Calculated properties

## titanium trialuminide (Al3Ti) (No. 139), C_i, D0_22 structure
r2SCAN results
remark: not checked against measurements
formation energy relative to the most stable C site in the extreme Al-rich limit, where a native defect has zero formation energy: 0.00 eV
formation energy relative to the most stable C site in the extreme Ti-rich limit, where a native defect has zero formation energy: 0.00 eV
formation energy relative to the most stable C site, at the midpoint of the chemical potential range: 0.00 eV

## elementary step CH2CH* → CH2* + CH* on IrAl(110) with mixed Al/Ir termination
rev-vdW-DF2 results
remark: not checked against measurements
reaction energy E_rxn, non-interacting separate adsorbates: 0.76 eV

## MoF6 on F/Mo(110) at an F precoverage of 10.7 atoms/nm², surface cell area 1.12 nm²
rev-vdW-DF2 results
remark: the layer rearranges into a higher form than its reference, and a lower one may exist; the layer has a lower arrangement that the search missed
Bader charge on the adsorbate (net): -1.11 e
ΔWF on adsorption: 0.70 eV
highest-frequency harmonic mode of the adsorbate: 696 cm^-1

## gaseous IrF5, name: iridium pentafluoride
B2GP-PLYP-D3(BJ)//ωB97X-D3(BJ) results
remark: not checked against measurements; includes a large, rough spin-orbit shift
first vertical ionization energy: 12.15 eV
ionization energy (adiabatic): 11.95 eV